Computed values

With RPBE, we obtain for P at the symmetric Σ11 (113)[1-10] tilt GB in face-centered cubic Ir (1.17 solutes per nm² of boundary) (remark: the same calculation in r2SCAN missed its lab check) an energy change on moving the solute from its most stable bulk Ir site to the most stable segregation site (negative if bound) of -0.89 eV.